formula, symmetry, case, theory, remark, result
Sc3FeC3, Cmcm, "neutral Sc vacancy (site 1 of 2), pure-element reservoirs, 28-atom supercell", GGA-PBEsol, -, defect formation energy 4.91 eV
Sr2CdAs2, Cmc21, "(100) surface, 4.4 Å film", LDA, doubtful: it includes the strain energy of another functional's geometry, surface energy σ 0.97 J m⁻²
ordered In0.25Al0.75P0.25As0.75, Pm, "neutral P self-interstitial, pure-element reservoirs, 32-atom supercell", PET-OMat-S (machine-learned potential), -, defect formation energy 2.51 eV
Nb2In5, -, "slab model of the (100) surface, t ≈ 10 Å, outermost In atoms replaced with Zn", HSE, -, N(E) within ~0.2 eV of EF 0.679 states/eV per atom
LaLu3Co2Sn5, Cm, -, HSE, -, N(E) within ~0.4 eV of EF 0.392 states/eV per atom; ΔH_mix relative to Lu4Co2Sn5 (C2/m) and La4Co2Sn5 (C2/m) -5.092 meV per atom
La2PtAs, Cmcm, -, MGGAC, -, theoretical band-gap energy 0.00 eV
HfPdZn4, P6/mmm, -, HSE, -, N(E) within ~0.4 eV of EF 0.248 states/eV per atom
NiCuGa4, Fmmm, "Li substituting for Ni, 1 in 4", GAM, -, substitutional energy 1.12 eV